Computed values

When a surface O atom (bonded to Si, and to Zr of the adsorbate; 0.3 Å below the adsorbate-free surface's top heavy atom) beside the adsorbed product of the step O-Zr(C5H5)(NMe2)2* → O-ZrH(C5H5)(NMe2)* + MeN=CH2 (earlier: ZrCp(NMe2)3 binds at O-H and loses NMe2 as HNMe2) on silanol-terminated SiO2 (α-cristobalite, (101) face) with 4.9 single ≡Si–OH sites per nm² (surface coverage 0.61 nm⁻²) is calculated with r²SCAN ΔSCF on r²SCAN+rVV10 geometries (remark: its lab check passed, but had no case like this; the product may have lower forms), the O 1s BE (vs. E_vac of the adsorbate-free surface, one-point calibration to experiment) is 536.73 eV, the XPS chemical shift of O 1s from the substrate component is -1.24 eV, the initial-state contribution to the O 1s core-level shift relative to the substrate peak is -0.44 eV and the final-state contribution to the O 1s core-level shift relative to the substrate peak is -0.80 eV.

We ran PBEsol ΔSCF on r²SCAN+rVV10 geometries on a surface O atom (bonded to H and Hf, and to Hf of the adsorbate; 0.1 Å above the adsorbate-free surface's top heavy atom) beside the adsorbed product of the step O-HfBr3* + H2O → O-HfBr2(OH)* + HBr (earlier: HfBr4 binds at O-H and loses Br as HBr) on hydroxylated monoclinic HfO2(-111), with 2.3 terminal OH and 2.3 bridging OH per nm² (coverage 0.76 per nm²) (remark: its lab check passed, but had no case like this; the product may have lower forms) and found that its O 1s BE (vs. E_vac of the adsorbate-free surface, one-point calibration to experiment) is 536.82 eV and its XPS chemical shift of O 1s from the substrate component is 1.47 eV.